First-principles data

At the rev-vdW-DF2 level, ScTlCaN2 (11-20) (space group R3m) (5.1 Å film) (remark: doubtful: it includes the strain energy of another functional's geometry) shows a surface energy γ of 1.5 J m-2.
According to HSE06@PBE, an atomically thin sheet of molybdenum disulfide has an ionization potential of 6.1 eV.
According to r2SCAN, PbSbAsO6 (11-20) (space group P312) (7.8 Å film) (remark: doubtful: it includes the strain energy of another functional's geometry) has a surface energy γ of 1.0 J m-2.
According to MS2, zinc metastannate (100) (space group C2/m) (10.4 Å film) has an ionization potential of 6.9 eV.
According to PBEsol, the (110) surface of YSc4N5 (space group I4/m) (20.4 Å film) has a surface energy γ of 2.0 J m-2.
According to RPBE, RhO2 (space group P42/mnm) has a volume of 11 A^3/atom.
At the r2SCAN level, a neutral Tl vacancy in Li3TlTe3 (space group Pm-3m) (28-atom cell) shows a density of states N(E) averaged over approximately EF ± 0.4 eV of 0.445 states/eV per atom.
At the PBEsol level, beta-diniobium nitride (10-10) (18.2 Å film) shows a density of states N(E) averaged over approximately EF ± 0.2 eV of 0.570 states/eV per atom.
At the LDA level, K2ClBr (10-10) (space group R-3m) (7.6 Å film) shows a surface energy γ of 0.4 J m-2.
At the PET-MAD-S 1.6 (machine-learned potential) level, Ge2BiSbTe5 (space group Cm) shows a formation energy from the elements of -0.1 eV per atom.
According to optB88-vdW, VNbC (010) (space group P21/m) (6.0 Å film) has a calculated energy band gap of 0.0 eV.
At the PBEsol level, Ga4PAs2Sb (space group P-42m) shows a volume of 23 A^3/atom.